## CoAg (space group R-3m)
PBEsol results
density of states at the Fermi level: 1.127 states/eV per atom
mean Fermi velocity: 3.392 10⁵ m/s
spin polarisation near the Fermi level: -74.76 %
largest spin moment on one atom: 1.750 μB
energy relative to the Cmmm structure: -53.82 meV/atom

## iron platinum (FePt) (space group R-3m, #166)
AM05 results
density of states within about 0.2 eV of the Fermi level: 0.758 states/eV per atom
mean Fermi velocity: 4.439 10⁵ m/s
spin polarisation near the Fermi level: -50.21 %
largest spin moment on one atom: 2.892 μB
experiment: FePt (chemically ordered): ordered moment = 2.8 μB (for Fe, neutron diffraction)

## CSi2 (space group C2/m, #12)
MACE-MPA-0 (machine-learned potential) results
volume: 13.4 Å³ per atom

## Sr3MnGe2O9 (space group C2/c, #15)
r²SCAN results
largest spin moment on one atom: 2.760 μB

## Mg2TiO4 (space group Fd-3m), on the lattice of Mg2SiO4
HSE06 results
theoretical smallest direct gap: 6.633 eV

## CoNi3CuAl5 (space group P4mm)
PBEsol results
density of states within about 0.2 eV of the Fermi level: 0.398 states/eV per atom
spin polarisation near the Fermi level: 7.77 %
largest spin moment on one atom: 0.366 μB

## AgAl (space group P-6m2, #187)
PBE results
remark: without LO-TO splitting
top optical phonon: 246 cm⁻¹

## SrSc2NbO6 (space group R32, #155)
MACE-MPA-0 (machine-learned potential) results
lowest optical phonon at the zone centre (negative if imaginary): -262.0 cm⁻¹